compound  symmetry  system  method  remark  energy of formation [eV]
Zr4TiN5  I4/m  neutral Vac_Zr, 30-atom supercell, referenced to the pure elements  r²SCAN  doubtful  2.5